Formula  Case  Functional  Remark  Ground-state Bader charge of Ta [e]  Final-state Bader charge of Ta, including the core-hole charge [e]
adsorbate-free Ta (110) facet  surface Ta atom (bonded to 10 Ta, and to Cl of the adsorbate; level with the adsorbate-free surface's top heavy atom; one of 2 alike) beside the adsorbed product of the step AlCl3 → AlCl2* + Cl*, coverage 0.81 per nm²  r²SCAN on r²SCAN+rVV10 geometries  the product may have lower forms  0.08  -0.60
clean, distorted cubic TaN(100) surface  surface Ta atom (bonded to 5 N and H, and to C of the adsorbate; 0.7 Å below the adsorbate-free surface's top heavy atom; one of 2 alike) beside intact adsorbed GaMe3, coverage 0.65 per nm²  r²SCAN on r²SCAN+rVV10 geometries  the thin slab distorts; the surface is metastable, as it has a lower form  1.84  1.34